{"compound": "Ge on Ga's site with added H near the interface of Al2O3 on cation-terminated In0.5Ga0.5As(001)", "system": "3.6 Å into the In0.5Ga0.5As from interface 1, the upper cation-terminated (001) face of In0.5Ga0.5As against Al2O3", "method": "r²SCAN", "remark": "one site in one model; the passivant doesn't stay bonded at the defect; includes a wider rearrangement of the stack; not checked against measurements", "H binding energy (positive if bound) relative to interstitial H 7.3 Å into In0.5Ga0.5As, Fermi level at the In0.5Ga0.5As VBM [eV]": 0.23, "ΔEb (positive if bound) with respect to H_i 7.3 Å deep in the In0.5Ga0.5As, EF at midgap(In0.5Ga0.5As) [eV]": 0.23, "dissociation energy to interstitial H 7.3 Å inside the In0.5Ga0.5As, Fermi level at the bottom of the In0.5Ga0.5As conduction band [eV]": 0.23}